{"compound": "rhenium germanide Re₂₅Ge₄", "space_group": "#217", "method": "r2SCAN", "mass per unit volume [g cm⁻³]": 18.84, "cohesive energy per atom [eV/atom]": 6.90, "Fermi-level density of states [per eV per atom]": 0.841}
{"compound": "intermetallic CaRhSn₂", "space_group": "#63", "method": "r2SCAN", "mass per unit volume [g cm⁻³]": 7.10, "energy relative to competing phases [meV per atom]": -32, "cohesive energy per atom [eV/atom]": 4.18, "Fermi-level density of states [per eV per atom]": 0.35}
{"compound": "GdAg11AlAs3Se16", "space_group": "Pm", "method": "r²SCAN+rVV10", "mass per unit volume [g cm⁻³]": 5.87, "energy relative to competing phases [meV per atom]": 76, "cohesive energy per atom [eV/atom]": 3.25}
{"compound": "Mg4PoSe3", "space_group": "P-6m2", "method": "r2SCAN", "mass per unit volume [g cm⁻³]": 5.00, "energy relative to competing phases [meV per atom]": 88, "cohesive energy per atom [eV/atom]": 3.29}
{"compound": "palladium mercury antimonide Pd₄Hg₅Sb", "space_group": "#65", "method": "r2SCAN", "mass per unit volume [g cm⁻³]": 13.53, "energy relative to competing phases [meV per atom]": 110, "cohesive energy per atom [eV/atom]": 2.27, "Fermi-level density of states [per eV per atom]": 0.36}
{"compound": "LaCoAl", "space_group": "C2/m", "method": "PBEsol", "mass per unit volume [g cm⁻³]": 6.42}
{"compound": "hafnium silicon selenide", "space_group": "#129", "experiment": "density = 8.65 g/cm³ (tetragonal, X-ray density)", "method": "r²SCAN+rVV10", "mass per unit volume [g cm⁻³]": 8.79, "energy relative to competing phases [meV per atom]": -63, "cohesive energy per atom [eV/atom]": 5.87, "Fermi-level density of states [per eV per atom]": 0.10}
{"compound": "KNaP2", "space_group": "P212121", "method": "r2SCAN", "mass per unit volume [g cm⁻³]": 2.04, "energy relative to competing phases [meV per atom]": 14, "cohesive energy per atom [eV/atom]": 2.70}
{"compound": "La3V2N6", "space_group": "I4/mmm", "method": "r2SCAN", "mass per unit volume [g cm⁻³]": 6.58, "cohesive energy per atom [eV/atom]": 6.07, "Fermi-level density of states [per eV per atom]": 0.25}
{"compound": "hafnium tritelluride", "space_group": "#11", "method": "vdW-DF-cx", "mass per unit volume [g cm⁻³]": 8.32, "energy relative to competing phases [meV per atom]": -15, "Fermi-level density of states [per eV per atom]": 0.33}
{"compound": "intermetallic RuRh₂", "space_group": "#164", "method": "PBEsol", "mass per unit volume [g cm⁻³]": 12.61, "Fermi-level density of states [per eV per atom]": 1.26}
{"compound": "iridium monosilicide", "space_group": "#14", "experiment": "IrSi (MnP type, Pnma): density = 13.067 g/cm³ (X-ray density)", "method": "r2SCAN", "mass per unit volume [g cm⁻³]": 12.96, "energy relative to competing phases [meV per atom]": 93, "cohesive energy per atom [eV/atom]": 6.52, "Fermi-level density of states [per eV per atom]": 0.09}
{"compound": "thallium tantalum fluoride TlTaF₈", "space_group": "#12", "method": "r²SCAN+rVV10", "mass per unit volume [g cm⁻³]": 5.07, "energy relative to competing phases [meV per atom]": 56, "cohesive energy per atom [eV/atom]": 4.64}
{"compound": "Nb2VC2", "space_group": "C2/m", "method": "r2SCAN", "mass per unit volume [g cm⁻³]": 7.09, "energy relative to competing phases [meV per atom]": 37, "cohesive energy per atom [eV/atom]": 7.16, "Fermi-level density of states [per eV per atom]": 0.41}
{"compound": "Ra2ZnTeO6", "space_group": "Fm-3m", "method": "r2SCAN", "mass per unit volume [g cm⁻³]": 8.67, "energy relative to competing phases [meV per atom]": -6, "cohesive energy per atom [eV/atom]": 4.47}
{"compound": "Zr₆CuBi₆S₁₉Cl₅", "space_group": "#31", "method": "r²SCAN+rVV10", "mass per unit volume [g cm⁻³]": 4.92, "energy relative to competing phases [meV per atom]": 44, "cohesive energy per atom [eV/atom]": 4.46}
{"compound": "sodium tetratitanate", "space_group": "#165", "method": "PBEsol", "mass per unit volume [g cm⁻³]": 3.72, "energy relative to competing phases [meV per atom]": 16}
{"compound": "Tl₂Si₂O₇", "space_group": "#92", "method": "r2SCAN", "mass per unit volume [g cm⁻³]": 7.23, "cohesive energy per atom [eV/atom]": 4.97}
{"compound": "gadolinium manganese gallium oxide Gd₈MnGa₇O₂₄", "space_group": "#14", "method": "r2SCAN", "mass per unit volume [g cm⁻³]": 8.05, "energy relative to competing phases [meV per atom]": 28, "cohesive energy per atom [eV/atom]": 6.02}
{"compound": "ReW₄B₂P", "space_group": "#140", "method": "r2SCAN", "mass per unit volume [g cm⁻³]": 16.47, "cohesive energy per atom [eV/atom]": 7.09, "Fermi-level density of states [per eV per atom]": 0.584}
{"compound": "CdAg₂₃CAs₇S₃₂", "space_group": "#1", "method": "r²SCANh", "mass per unit volume [g cm⁻³]": 4.87}
{"compound": "thallium yttrium manganese oxide TlY₈Mn₇O₂₄", "space_group": "#2", "method": "r²SCAN+U", "mass per unit volume [g cm⁻³]": 5.98, "energy relative to competing phases [meV per atom]": 47}
{"compound": "intermetallic TiAl₅", "space_group": "#129", "method": "r2SCAN", "mass per unit volume [g cm⁻³]": 3.20, "cohesive energy per atom [eV/atom]": 4.03, "Fermi-level density of states [per eV per atom]": 0.434}
{"compound": "cupric nitrate", "space_group": "#36", "method": "r²SCAN+U", "mass per unit volume [g cm⁻³]": 2.57, "energy relative to competing phases [meV per atom]": -79}
{"compound": "tetradymite-type Bi₂TeSe₂", "experiment": "density = 7.94 g/cm³ (skippenite, calculated from X-ray cell)", "method": "r²SCAN+rVV10", "mass per unit volume [g cm⁻³]": 7.55, "energy relative to competing phases [meV per atom]": 41, "cohesive energy per atom [eV/atom]": 2.95}
{"compound": "Al₇BN₈", "space_group": "#8", "method": "r2SCAN", "mass per unit volume [g cm⁻³]": 3.30, "energy relative to competing phases [meV per atom]": 136, "cohesive energy per atom [eV/atom]": 5.82}
{"compound": "Lu₂Si₄CN₆", "space_group": "#14", "method": "r2SCAN", "mass per unit volume [g cm⁻³]": 6.25, "energy relative to competing phases [meV per atom]": -27, "cohesive energy per atom [eV/atom]": 6.28}
{"compound": "CdZnGaAlSbAsS2", "space_group": "P21", "method": "r2SCAN", "mass per unit volume [g cm⁻³]": 4.64, "energy relative to competing phases [meV per atom]": 55, "cohesive energy per atom [eV/atom]": 3.16}
{"compound": "gadolinium titanium oxide Gd₁₅TiO₂₄", "space_group": "#5", "method": "r2SCAN", "mass per unit volume [g cm⁻³]": 7.51, "energy relative to competing phases [meV per atom]": 30, "cohesive energy per atom [eV/atom]": 6.99}
{"compound": "Li3Ti3Mo4Si4N16", "space_group": "P-3m1", "method": "r2SCAN", "mass per unit volume [g cm⁻³]": 4.89, "energy relative to competing phases [meV per atom]": 48, "cohesive energy per atom [eV/atom]": 5.69, "Fermi-level density of states [per eV per atom]": 0.16}
{"compound": "magnesium niobate", "space_group": "#147", "experiment": "MgNb2O6 (columbite, Pbcn): density = 5.04 g/cm³", "method": "r2SCAN", "mass per unit volume [g cm⁻³]": 4.85, "energy relative to competing phases [meV per atom]": 90, "cohesive energy per atom [eV/atom]": 6.42}
{"compound": "Rb3Sc8S12", "space_group": "P-3m1", "method": "r2SCAN", "mass per unit volume [g cm⁻³]": 3.18, "energy relative to competing phases [meV per atom]": 14, "cohesive energy per atom [eV/atom]": 5.12, "Fermi-level density of states [per eV per atom]": 0.30}